Computed values

Pd2Sn3 [P63/mmc, #194], -3% biaxial strain in the (10-10) plane / HSE06 / mean density of states in a window of roughly ±0.2 eV centred on EF: 0.257 states/eV per atom / strain energy: 15.90 meV/atom / mean in-plane normal stress in the tension-positive convention: -3.754 GPa
Y3CoO [P4/mbm, #127] / LAK / mean density of states in a window of roughly ±0.2 eV centred on EF: 0.651 states/eV per atom
AuIn [P21/m] / r2SCAN / mean density of states in a window of roughly ±0.2 eV centred on EF: 0.296 states/eV per atom
CoIn2 [Fm-3m, #225] / LDA / mean density of states in a window of roughly ±0.2 eV centred on EF: 0.790 states/eV per atom / average band velocity magnitude at EF: 5.225 10⁵ m/s
Ca2LaInSi [I4mm, #107] / v2-sregTM / mean density of states in a window of roughly ±0.2 eV centred on EF: 1.002 states/eV per atom
TaRh3Co3Al [Amm2, #38], +0.75% shear strain between [001] and [010] / PBEsol / mean density of states in a window of roughly ±0.2 eV centred on EF: 0.943 states/eV per atom / strain energy: 0.258 meV/atom / stress in shear: 0.869 GPa
HfWTi3C5 [R3m, #160], at 2 GPa / vdW-DF2 / mean density of states in a window of roughly ±0.2 eV centred on EF: 0.263 states/eV per atom
Sr3RuO6 [C2/m] / r2SCAN / mean density of states in a window of roughly ±0.2 eV centred on EF: 0.442 states/eV per atom / spin polarization P close to the Fermi level: 100 % / maximum spin magnetic moment on a single atom: 1.443 μB